crystal; space group; case; functional; remark; result
bare Ir(111); -; reaction AlHMe2 → AlMe2* + H* (dissociative adsorption), 1.02 nm² cell; transition-state theory on r2SCAN+rVV10; "this method missed its lab check on barriers; a higher saddle may lie on the way; the saddle covers only a later part of the step; the saddle may be that of another motion"; "log10 k (s⁻¹) for barrier crossing from the initial state of the path, 100 °C 11.5; log10 k (s⁻¹) for barrier crossing from the initial state of the path, 200 °C 11.8; log10 k (s⁻¹) for barrier crossing from the initial state of the path, 300 °C 12.0; log10 k (s⁻¹) for barrier crossing from the initial state of the path, 400 °C 12.1"
periclase (magnesia); -; substitutional H impurity at the O site (H_{O}), in the q = +1 charge state; r2SCAN meta-GGA; -; H displacement from the ideal lattice site 0.00 Å
a-SiN:H with 20 at.% H (Si44N62H26 model); -; one NH3 molecule, passing through one cell's bottleneck ring (7 Si, 7 N), centered 1.45 Å from the nearest glass atom before insertion, nearest contact H···H = 1.67 Å; PBE0-D3(BJ) on r2SCAN+rVV10 geometries; "not checked against measurements; the glass is a bond-switching model; bonds of the glass change; for the intact gas, which may also react with the glass; a lower path may be missing; counted from a lower form of the glass"; migration energy E_m (deepest site to the peak of the lowest-barrier path across the glass) 3.02 eV
dual cation-doped m-Hf0.5Zr0.5O2 (P21/c) with Y on 3.12% and Gd on 3.12% of cation sites and charge-compensating vacancies on 1.56% of O sites; -; cell and ions relaxed to zero stress, single Hf15Zr15YGdO63 SQS cell; GGA-PBEsol; not checked against measurements; relative energy (polar Pca2_1 phase = 0) -43.5 meV per formula unit
cubic In4AsP3; P-43m, no. 215; interstitial Al (Al_{i}), ordered alloy; r2SCAN+rVV10 with HSE06 band edges; "a lower state may be missing; an unsure finite-size correction; unreliable, as a larger cell changes the relaxation energy greatly"; average phonon energy for hole capture in charge state +2 31 meV
reaction Mo((CH3)3CN)* → Mo* + (CH3)3CN* on Mo/Si-terminated tetragonal MoSi2(110); -; -; harmonic transition-state theory on RPBE//rev-vdW-DF2; the saddle is mainly another motion than the bond's breaking; "log10 of the forward rate coefficient in s⁻¹ at 200 °C 5.6; log10 of the forward rate coefficient in s⁻¹ at 300 °C 6.7; log10 of the forward rate coefficient in s⁻¹ at 400 °C 7.4; common logarithm of the rate constant of the back reaction in s⁻¹ per site, at 300 °C and unit coverages 7.3"
m-zirconium dioxide; -; N-vacancy pair (N_{O}–V_{O}), in the lowest-energy configuration along its migration path; HSE06 hybrid DFT; "a rival form or path lies close; not checked against measurements"; "trace of the relaxation volume tensor for q = +1, E_F at the VBM 0.6 Å3; relaxation volume in charge state +1 with the Fermi level at the conduction band minimum 0.0 Å3"
amorphous indium gallium zinc oxide with an atomic ratio of In:Ga:Zn = 2:1:1; -; "Ga atom (bonded to 5 O; 4.00 Å from the defect) at an O vacancy (charge 0; the missing O was bonded to 2 In and 2 Zn; nearest metals In at 1.3 Å, In at 1.8 Å, Zn at 2.3 Å, Zn at 2.7 Å and Ga at 3.5 Å)"; r2SCAN meta-GGA; "such values missed their lab check; a learned potential made the glass; includes a lasting rearrangement of the glass; the sign means little, as η is near 1"; "⁷¹Ga quadrupole coupling C_Q (eQV_zz/h) -19.0 MHz; EFG asymmetry parameter η 0.96"